DFT results

Within r2SCAN+rVV10, a neutral tellurium vacancy defect in IrOsSbTeS2 (space group Pca21) is found to have a change of the net moment by a vacancy of 0.00 μB.
A neutral oxygen vacancy defect in In2VO4(AsO4) (space group Pmmn) was studied in r2SCAN, where its change of the net moment by a vacancy equals 0.00 μB.
A neutral selenium vacancy defect in Sc5As4Se (space group Immm) was studied in r2SCAN, where its change of the net moment by a vacancy equals 0.00 μB.
A neutral tellurium vacancy defect in SrPbTe2 (space group R-3m) was studied in r2SCAN+rVV10, where its change of the net moment by a vacancy equals 0.00 μB.
A neutral oxygen vacancy defect in nickel stannate (NiSnO3) (space group R-3) was studied in r2SCAN+U, where its change of the net moment by a vacancy equals 0.00 μB.
A neutral O vacancy in LiCoV4O8 (space group R-3m) was studied in r2SCAN, where its change of the net moment by a vacancy equals 0.00 μB.
Within r2SCAN, a neutral N vacancy in Hf3SiN (space group Cmcm) is found to have a change of the net moment by a vacancy of 0.00 μB.
A neutral sulfur vacancy defect in ThMo6S8 (space group R-3) was studied in r2SCAN+rVV10, where its change of the net moment by a vacancy equals 0.00 μB.
A neutral silver vacancy defect in Rb5AgP2 (space group R-3m) was studied in r2SCAN, where its change of the net moment by a vacancy equals 1 μB.
A neutral N vacancy in HfMoN (space group P4/nmm) was studied in r2SCAN, where its change of the net moment by a vacancy equals 0.00 μB.
A neutral selenium vacancy defect in Sr9Y2Bi2Se9 (space group C2/m) was studied in r2SCAN, where its change of the net moment by a vacancy equals 0.00 μB.
A neutral indium vacancy defect in Zr7RhInAl (space group P4mm) was studied in r2SCAN, where its change of the net moment by a vacancy equals 0.00 μB.
Within r2SCAN, a neutral gallium vacancy defect in Rb2Ga2O(BO3)2 (space group P21/c) is found to have a change of the net moment by a vacancy of 1 μB.
A neutral vanadium vacancy defect in α-vanadium(V) oxide (space group Pmmn) was studied in r2SCAN, where its change of the net moment by a vacancy equals 1 μB.
A neutral Se vacancy in Y4AlSe3 (space group Pm-3m) was studied in r2SCAN, where its change of the net moment by a vacancy equals 0.00 μB.
A neutral oxygen vacancy defect in Cu6CdAl8ThO24 (space group Pm-3) was studied in r2SCAN, where its change of the net moment by a vacancy equals 2 μB.